Calculated properties

| Crystal | Symmetry | Case | Functional | Remark | Result |
|---|---|---|---|---|---|
| monoclinic HfO2 | P21/c | Al on Hf's site, net spin 1 μB at charge 0 and 0 μB at charge -1 | DD-r²SCAN | the same atoms are lower as another defect; the host also self-traps holes; such values missed their lab check | E_abs for hole photoemission to the valence band from q = 0 (vertical) 2.88 eV |
| alpha-quartz SiO2 | P3221 | Ga on Si's site next to interstitial H, net spin 0 μB at charge 0 and 1 μB at charge -1 | HSE06 hybrid DFT | it has rearranged away from the named sites; one charge is never the lowest (negative U); such energies were too low in their lab check | vertical photoionisation energy for electron release from charge state -1 3.28 eV; vertical emission energy for radiative capture of a hole by the defect in charge state -1 4.54 eV |